First-principles data

Task: estimate the r²SCAN result for TcPt3 (Pm-3m) (remark: the magnetic order is undecided).
Answer: net spin moment 0.8 μ_B/atom

Task: estimate the r²SCAN result for Ti3V2Sn3 (P63/mcm).
Answer: volume 18 Å³ per atom

Task: estimate the r²SCAN result for AcNiSn2 (Cmcm).
Answer: incompressibility 78 GPa

Q: What does r²SCAN give for KCr3S5 (C2/m) (remark: the magnetic order is undecided)?
A: The maximum local moment m_max is 2.79 μ_B, the volume magnetization μ_0M is 0.40 T and the E(lowest non-FM order) − E(FM) is -30 meV per magnetic atom.

Q: What does GGA-PBE give for Mo3AsSe3 (P63/m)?
A: The volumetric mass density is 6.96 g cm⁻³, the energy above the convex hull of competing phases is 120 meV/atom and the cohesive energy of the solid is 4.66 eV/atom.

Q: What does HSE give for Ba2Sn (Pnma)?
A: The computed minimum direct energy gap is 0.37 eV.

Task: estimate the GGA-PBE result for CsAlSeI2 (Pnma).
Answer: E_form -1.1 eV/atom

Q: What does GGA-PBE give for W3Al (P4/mmm)?
A: The net spin moment is 0.0 μ_B/atom.

Task: estimate the r²SCAN result for (H3O)CoF3 (R3c).
Answer: E_form -1.6 eV/atom

Q: What does r2SCAN+rVV10 fit to orders give for Sr2Mn3P3F (P4/nmm) (transition: Néel)?
A: The Néel temperature in the mean-field approximation from a fit to the energies of magnetic configurations is 1661 K, the θ_CW (fit to energies of magnetic configurations) is -2248 K, the spin-wave bandwidth (total-energy mapping method) is 262 meV and the magnon velocity from energy mapping is 70.7 km s⁻¹.

Q: What does GGA-PBE give for orthorhombic lanthanum titanium trioxide (Pnma)?
A: The net spin moment is 0.0 μ_B/atom.
As measured, LaTiO3 (phase not stated) has a saturation moment per atom of 0.0014 μB (polycrystal, 4.2 K, weak ferromagnet, approximate value).

Q: What does r2SCAN+U give for LiNi3FeO5 (Cm)?
A: The maximum local moment m_max is 3.92 μ_B, the volume magnetization μ_0M is 0.00 T and the E(lowest non-FM order) − E(FM) is -92 meV per magnetic atom.

Q: What does r²SCAN give for Y2RhPd (Fm-3m)?
A: The volumetric mass density is 7.78 g cm⁻³, the energy above the convex hull of competing phases is 17 meV/atom, the cohesive energy of the solid is 5.33 eV/atom and the DOS(E_F) is 0.51 per eV per atom.

Task: estimate the r2SCAN+D4 result for H4P3O2Cl7 (P1).
Answer: net spin moment 0.0 μ_B/atom

Q: What does HSEsol give for rock-salt SnSe (Fm-3m)?
A: The net spin moment is 0.0 μ_B/atom.

Task: estimate the r²SCAN result for Mn2RuBe (F-43m).
Answer: E_form -0.1 eV/atom